Simulation summary

Q: What does LAK on r²SCAN geometries give for an In atom (neighbours O at 2.11, 2.15, 2.33 and 2.34 Å; nearest metal Ga at 2.95 Å; 1.94 Å from the defect) with the most spin in its sphere at an O vacancy (charge +1; the missing O was bonded to 1 In, 1 Ga and 2 Zn; nearest metals In at 1.9 Å, Zn at 2.3 Å, Zn at 2.4 Å, Ga at 2.7 Å and Zn at 3.6 Å) in amorphous InGaZnO4 with a low mass density of 5.24 g cm⁻³ (remark: not checked against measurements; a learned potential made the glass; the isotropic part lacks core polarization; this form is never the stable one in HSE06)?
A: The ¹¹⁵In isotropic hyperfine coupling constant is 5711 MHz, the A_min(¹¹⁵In) (hyperfine principal value of smallest magnitude) is 5621 MHz, the principal ¹¹⁵In hyperfine coupling constant of intermediate magnitude is 5631 MHz and the ¹¹⁵In hyperfine coupling tensor principal component (largest in magnitude) is 5882 MHz.